HSE06 on r2SCAN geometries predicts that a Zn atom (bonded to 4 O; 3.74 Å from the defect) at interstitial H (charge -1; as a hydroxyl; nearest metals Zn at 2.3 Å, Ga at 2.4 Å, Ga at 2.5 Å, Ga at 2.7 Å and Ga at 2.8 Å) in amorphous gallium-zinc oxide (2:1 Ga:Zn) (remark: such values missed their lab check; a learned potential made the glass; metals trap two of the electrons; includes a lasting rearrangement of the glass) has a ⁶⁷Zn quadrupolar coupling constant C_Q of 21.6 MHz.
HSE06 hybrid DFT predicts that an N dangling bond (backed by two Si and one Ga) with added F near the interface of Si3N4 on the polar faces of GaN (1.3 Å into the amorphous Si3N4 from interface 1, the Ga face, (0001), of GaN against Si3N4) (remark: one site in one model; shallow levels aren't counted; a lower structure may be missing; the passivant also bonds to other atoms; the passivant doesn't stay bonded at the defect; the defect moves or rebonds away from this site) has a q(EF = E_VBM), GaN of 0.00 e and a q (EF at GaN CBM) of -2 e.
HSE06 hybrid DFT gives Mg-site Nb (Nb_Mg) in orthorhombic ordered Mg0.5Zn0.5O [Pmc2_1] (an ordered alloy) a minimum Nb–O interatomic distance in charge state +3 of 1.85 Å, an off-center distance of the Nb dopant, charge state +3 of 0.05 Å, a minimum Nb–O interatomic distance in charge state +2 of 1.91 Å, an off-center distance of the Nb dopant, charge state +2 of 0.21 Å, a minimum Nb–O interatomic distance in charge state +1 of 1.91 Å and an off-center distance of the Nb dopant, charge state +1 of 0.25 Å.
HSE06 hybrid DFT predicts that a complex of O-site C and an interstitial K atom (C_O–K_i) in alpha-quartz silica (charge 0, spin 1/2, about C1 symmetry, nucleus: Si with 3 O at 1.60 to 1.64 Å and 1 C at 1.84 Å, 1.84 Å from the atom with the most spin) (remark: the isotropic part lacks core polarization) has a smallest-magnitude principal value of the ²⁹Si hyperfine tensor of 39.4 MHz, a ²⁹Si principal hyperfine coupling constant (intermediate in magnitude) of 42.4 MHz and a largest-magnitude principal value of the ²⁹Si hyperfine tensor of 43.9 MHz.
r2SCAN meta-GGA predicts that an O vacancy near the interface of ZrO2/SiO2 on Si(001) (0.8 Å into the amorphous SiO2 from interface 3, the second interface of SiO2 with ZrO2, at a site bonded to 1 Si + 2 Zr, Fermi level at the VBM of Si, against O2 molecules) (remark: one site in one model; a nearby site is lower; a lower state of another sort isn't counted; not checked against measurements) has a formation energy for a defect charge of 0 of 6.18 eV.
HSE06 on r2SCAN geometries gives iridium interstitial in amorphous Si2N2O (mean over cells' lowest sites) (remark: not checked against measurements; a learned potential made the glass; the guest binds to a flaw of the glass in some cells; inside a band) a charge-state transition level (3+/2+) referenced to the VBM of -0.21 eV.
LAK on r2SCAN geometries gives an O atom (bonded to 2 Ga and 1 Zn; 2.86 Å from the defect) at interstitial H (charge -1; as a hydroxyl; nearest metals Ga at 2.3 Å, Zn at 2.4 Å, Zn at 2.6 Å, Zn at 2.7 Å and Zn at 3.0 Å) in amorphous Ga-Zn oxide (Ga:Zn = 1:2) (remark: such values missed their lab check; a learned potential made the glass; metals trap two of the electrons, and in HSE06 such forms are almost never as stable as charge +1; includes a lasting rearrangement of the glass) a C_Q (e²qQ/h) of ¹⁷O of 5.01 MHz.
harmonic transition-state theory on optB88-vdW//rev-vdW-DF2 predicts that the reaction Ti(N(CH3)2)2Cl2* → Ti(CH3NCH2)(N(CH3)2)Cl2* + H* on Al-terminated Al3Ti(110) precovered with 7.1 CH3 per nm² (1.4 nm² cell) (remark: the same calculation in rev-vdW-DF2 missed its lab check on clean surfaces' barriers; an adsorbed state may be short-lived; the layer has a lower arrangement that the search missed; the program warned about an electronic state; the search may have missed a lower arrangement of the layer; the layer is metastable; may be too fast, as any rise to the separated fragments isn't counted) has a log10 of the forward rate constant in s⁻¹ at 200 °C of -6.5, a log10 of the forward rate constant in s⁻¹ at 300 °C of -3.3 and a log10 of the forward rate constant in s⁻¹ at 400 °C of -1.0.
r2SCAN ΔSCF on r2SCAN+rVV10 geometries gives a surface O atom (bonded to H and 2 Zr; donating an H bond to O; 0.1 Å above the adsorbate-free surface's top heavy atom) beside reacted acetylacetone (enol) (split into C5H7O2 (on Zr) and H (on O)) on pristine (001) facet of m-ZrO2 (coverage 0.93 per nm²) (remark: its lab check passed, but had no case like this; the surface is metastable, as it has a lower form; other products may be lower) an O 1s binding energy (referenced to the vacuum level of the adsorbate-free surface, calibrated to one measured line) of 537.03 eV, an O 1s binding energy shift relative to the substrate peak of 1.35 eV, an initial-state part of BE(O 1s) − BE(substrate O 1s) of 0.39 eV and a final-state relaxation term in BE(O 1s) − BE(substrate O 1s) of 0.96 eV.
r2SCAN meta-GGA predicts that Ar at the Cu(111)/Ru(0001) coincidence interface (one solute atom per 0.72 nm², matched at 13:12 surface cells, rotated by 16.1°, Ru strained by -2.7% and -2.7%) (remark: not checked against measurements; an idealized interface, with no sites tried inside the Ru) has a lowest segregation energy, referenced to a substitutional site in bulk Cu (negative values favour segregation) of -0.54 eV.
r2SCAN on HSE06 geometries gives a complex of Al-site Ca and N-site O (Ca_Al–O_N) in AlN (aluminum nitride) (charge +1, spin 1/2, about C1 symmetry, nucleus: N with 3 Al at 1.90 to 1.94 Å and 1 Ca at 2.22 Å, with the most spin) an e²Qq/h (¹⁴N) of 4.73 MHz and a spin density integrated over the atom's Voronoi cell of 0.695 electrons.
r2SCAN molecular dynamics predicts that the recoil ejection of O from the surface of pristine amorphous InGaZnO4 surface (kick along the outward normal to the O atom, which has 1 O-Zn and 2 O-Ga bonds to the surface and lies 0.90 Å below the highest atom, 1.16 nm² cell at 0 K, one trajectory after a recoil of 8.014 eV) (remark: a learned potential made the glass) has a perpendicular kinetic energy E⊥ of O at 5.57 fs of 7.11 eV, a perpendicular kinetic energy E⊥ of O at 11.88 fs of 4.58 eV, a perpendicular kinetic energy E⊥ of O at 18.79 fs of 2.20 eV, a perpendicular kinetic energy E⊥ of O at 31.23 fs of 1.09 eV, a perpendicular kinetic energy E⊥ of O at 47.81 fs of 0.63 eV and a perpendicular kinetic energy E⊥ of O at 68.81 fs of 0.45 eV.